Computed values

MoPtSe4 (P2/m) was studied in r²SCAN+rVV10 (remark: doubtful: it includes the strain energy of another functional's geometry), where its formation enthalpy equals -0.30 eV/atom.
L12 Fe3Ga (Pm-3m) was studied in SevenNet-l3i5 (machine-learned potential), where its formation enthalpy equals -0.21 eV/atom.
CuGa₈Lu₂ (P4/mmm, tetragonal) was studied in PET-OMat-S (machine-learned potential), where its formation enthalpy equals -0.37 eV/atom.
Within DFT-PBEsol, N₂NbZr (P4/mmm, tetragonal) is found to have a formation enthalpy of -1.57 eV/atom.
Within MACE-MPA-0 (machine-learned potential), B₃Ga₃Gd (R3m, rhombohedral) is found to have a formation enthalpy of 0.15 eV/atom.
Within DFT-PBEsol, EuZn₃ (Fm-3m, cubic) is found to have a formation enthalpy of -0.22 eV/atom.
Al₂LaO₆Y (R32, rhombohedral) was studied in DFT (LDA) (remark: doubtful: it includes the strain energy of another functional's geometry), where its formation enthalpy equals -3.64 eV/atom.
Within PET-OMat-S (machine-learned potential), Nb3Sb (Pm-3n) is found to have a formation enthalpy of -0.26 eV/atom.
MgO₃Zn₂ (P6₃mc, hexagonal) was studied in DFT-PBEsol, where its formation enthalpy equals -1.87 eV/atom.
YSc3GaN5 (Cm) was studied in DFT-PBE (remark: doubtful: it includes the strain energy of another functional's geometry), where its formation enthalpy equals -1.41 eV/atom.
NbSe₃TeW (P3m1, trigonal) was studied in r²SCAN+rVV10, where its formation enthalpy equals -0.64 eV/atom.
AuCuSb2 (P-3m1) was studied in DFT-PBE, where its formation enthalpy equals -0.03 eV/atom.